first transition state in the aqueous oxidation of the Si-H bond of SiF3-H by peracetic acid with HF, 3 further explicit waters, etchant at 1 mol/L, its parts already together, multistep oxidation; at this point: Si-O forms and 3 H transfers | ωB97M-V/SMD//B3LYP-D4 | Wiberg bond index (WBI) for the Si-H bond to the departing group 0.85 | IAO-derived charge of the silicon center 1.81 e | leaving-hydrogen IAO charge -0.22 e | Si-O Wiberg bond order (forming bond) 0.30
intermediate in the aqueous cleavage of the Si-H bond of Si(SiH3)3-H (a cluster model of silicon) by HF, 4 further explicit waters, etchant at 1 mol/L, associative path; at this point: adduct | ωB97M-V/SMD//B3LYP-D4 | Wiberg bond index (WBI) for the Si-H bond to the departing group 0.91 | IAO-derived charge of the silicon center 0.34 e | leaving-hydrogen IAO charge -0.14 e | bond order (Wiberg) of the new Si–F linkage 0.25
the first transition state in the aqueous oxidation of the Si-H bond of Si(OSiH3)2(SiH3)-H (a cluster model of silicon's native oxide) by H2SO5, 3 further explicit waters, etchant at 1 mol/L, its parts already together, multistep oxidation; at this point: Si-O forms and 3 H transfers | ωB97M-V/SMD//B3LYP-D4 | Wiberg bond index (WBI) for the Si-H bond to the departing group 0.88 | IAO-derived charge of the silicon center 1.15 e | leaving-hydrogen IAO charge -0.17 e | Si-O Wiberg bond order (forming bond) 0.39
the second transition state in the aqueous cleavage of the Si-H bond of Si(SiH3)(OH)2-H (a cluster model of silicon) by water (helped by H3PO4), 3 further explicit waters, etchant at 1 mol/L, associative path; at this point: Si-H breaks and H transfer | ωB97M-V/SMD//B3LYP-D4 | Wiberg bond index (WBI) for the Si-H bond to the departing group 0.43 | IAO-derived charge of the silicon center 1.39 e | leaving-hydrogen IAO charge -0.30 e
intermediate in the aqueous cleavage of the Si-H bond of Si-H on the dimer of a nine-atom cage cut from Si(100) and capped with H (a cluster model of silicon) by F⁻ with NH4⁺, 3 further explicit waters, etchant at 1 mol/L, its parts already together, associative path; at this point: adduct | ωB97M-V/SMD//B3LYP-D4 | Wiberg bond index (WBI) for the Si-H bond to the departing group 0.91 | IAO-derived charge of the silicon center 0.34 e | leaving-hydrogen IAO charge -0.13 e | bond order (Wiberg) of the new Si–F linkage 0.23
the second transition state in the aqueous cleavage of the Si-H bond of SiH(GeH3)(OH)-H (a cluster model of SiGe) by water, 3 further explicit waters, in pure water, associative path; at this point: Si-H breaks and H transfer | ωB97M-V/SMD//B3LYP-D4 | Wiberg bond index (WBI) for the Si-H bond to the departing group 0.36 | IAO-derived charge of the silicon center 1.15 e | leaving-hydrogen IAO charge -0.28 e
second transition state in the aqueous cleavage of the Si-H bond of Si(OH)3-H by water (helped by H3PO4), 3 further explicit waters, etchant at 1 mol/L, associative path; at this point: Si-H breaks and 4 H transfers | ωB97M-V/SMD//B3LYP-D4 | Wiberg bond index (WBI) for the Si-H bond to the departing group 0.39 | IAO-derived charge of the silicon center 1.78 e | leaving-hydrogen IAO charge -0.30 e
second transition state in the aqueous cleavage of the Si-H bond of SiH(SiH3)(OH)-H (a cluster model of silicon) by HF, 3 further explicit waters, etchant at 1 mol/L, associative path; at this point: Si-H breaks and H transfer | ωB97M-V/SMD//B3LYP-D4 | Wiberg bond index (WBI) for the Si-H bond to the departing group 0.37 | IAO-derived charge of the silicon center 1.15 e | leaving-hydrogen IAO charge -0.28 e